DFT results

interstitial H near the interface of Hf0.5Zr0.5O2/SiO2 on Si(001), 0.7 Å into the amorphous SiO2 from interface 1, the upper (001) face of Si against SiO2, bonded to 2 Si at charge +1, bonded to 1 Si at charge -1
functional: TASK
remark: one site in one model; not converged with the cell's size; its depth differs with its charge; the same calculation in HSE06 missed its lab check
transition level above valence band of Si (+1/-1): 0.47 eV